Computed values

formula; case; functional; remark; d(Si–Cl) of the reacting pair at the TS [Å]; d(Mo–O) of the reacting pair at the TS [Å]; d(Si–O) of the reacting pair at the TS [Å]; d(Mo–Cl) of the reacting pair at the TS [Å]
amorphous SiO2 with 4.1 OH per nm²; "reaction O-[C5H13O2Si]* + MoOCl4 → O-MoOCl3* + [C5H13O2Si]Cl at a full inhibitor layer of trimethoxy(propyl)silane (bound by Si(nPr)(OMe)3 + H* → SiC5H13O2* + CH4O; 2.8 per nm²), 1.45 nm² cell"; r2SCAN+rVV10; "one patch of a glass that a learned potential made; the slab has a lower form"; 2.33; 2.01; 2.30; 2.60